{"formula": "chalcopyrite silver aluminium selenide", "xc": "PBEsol+D3(BJ)", "ΔE relative to P-4m2 [meV/atom]": -33.17}
{"formula": "Al2CO", "sg": "I-42d", "xc": "HSE06", "remark": "doubtful: it includes the strain energy of another functional's geometry", "ΔE relative to P-4m2 [meV/atom]": 2.09}